amorphous HfO2 with 6.7×10¹⁴ OH/cm², reaction O-H* + MoO2Cl2 → O-MoO2Cl* + HCl at a full inhibitor layer of 3-hexyne (bound by hexyne + H* → C6H11*; 2.5 per nm²), less one molecule per cell,, A = 1.19 nm², P = 10 Pa
functional: transition-state theory on r²SCAN+rVV10
remark: not checked against measurements; from a constrained structure, not a true saddle; one patch of a glass that a learned potential made; with estimated vibrations
log10(net TOF / s⁻¹) at 250 °C, without competing reactions: 4.2
log10(net TOF / s⁻¹) at 400 °C, without competing reactions: 4.2
log10(net TOF / s⁻¹) at 550 °C, without competing reactions: 4.1

amorphous SiO2 with 4.1×10¹⁴ OH/cm², reaction O-H* + Al(iBu)3 → O-Al(iBu)2* + isobutane (Al(iBu)3 = triisobutylaluminium) at a full inhibitor layer of (dimethylamino)trimethylsilane (bound by SiMe3(NMe2) + H* → SiC3H9* + C2H7N; 2.8 per nm²), less one molecule per cell,, A = 1.45 nm², P = 10 Pa
functional: transition-state theory on ωB97M-V//r²SCAN+rVV10
remark: not checked against measurements; one patch of a glass that a learned potential made; the slab has a lower form; with estimated vibrations
log10(net TOF / s⁻¹) at 150 °C, without competing reactions: 1.4
log10(net TOF / s⁻¹) at 250 °C, without competing reactions: 0.4
log10(net TOF / s⁻¹) at 350 °C, without competing reactions: -0.3

bare TiN(100), reaction MoCl5 → MoCl4* + Cl* at a full inhibitor layer of p-toluidine (bound by toluidine → C7H8N* + ½ H2; 5.6 per nm²), 1.78 nm² cell, gas at 10 Pa
functional: transition-state theory on r²SCAN+rVV10
remark: not checked against measurements; from a constrained structure, not a true saddle; the top may be a constrained point on the way into the layer; with estimated vibrations
log10 of the reaction probability at 400 °C: -50.2

clean (0001) facet of Ru, reaction RuO4 → RuO4* (between the inhibitors) at a full inhibitor layer of butanoic acid (bound by nPrCOOH → C4H7O2* + ½ H2; 6.3 per nm²), less one molecule per cell,, simulation cell cross-section 1.57 nm²
functional: r²SCAN+rVV10
remark: not checked against measurements; the adsorbed precursor is ionized, so this holds only at about one per cell; the inhibitors move aside, over an unknown barrier; the top may be a constrained point on the way into the layer
ΔE‡ (from the adsorbed state): 0.54 eV

clean (110) facet of W, H2O adsorbed on a full inhibitor layer of benzenethiol (bound by PhSH → C6H5S* + ½ H2; 2.0 per nm²), A = 1.48 nm², P = 10 Pa
functional: transition-state theory on rev-vdW-DF2//r²SCAN+rVV10
remark: r2SCAN+rVV10 missed its lab check on layers' densities and losses
log₁₀ of the equilibrium fractional surface coverage of the undissociated molecule at 250 °C, reactions excluded: -8.1